{"formula": "Al₂In₄N₄PSb", "sg": "Cm, no. 8", "xc": "rSCAN", "remark": "doubtful: it includes the strain energy of another functional's geometry", "formation enthalpy [eV per atom]": -0.3}